Crystal  Symmetry  System  Method  Nearest-neighbor distance averaged over all atoms [Å]  Film thickness (nucleus to nucleus) [Å]  Shortest interatomic distance [Å]
CoCuSi$_2$(010) slab  Pmc2$_1$, No. 26  11.3 Å thin film  PBEsol  2.283  10.01  2.232
altaite (PbTe)  -  (001) face, 6.4 Å thin film  PBEsol  2.986  3.294  2.986
TiNbCN  R3m  (11-20) surface, 4.6 Å film  PBEsol  2.079  3.163  2.016
monoclinic ZrO$_2$(001) slab  P2$_1$/c, No. 14  5.2 Å thin film  PBEsol  1.983  4.463  1.969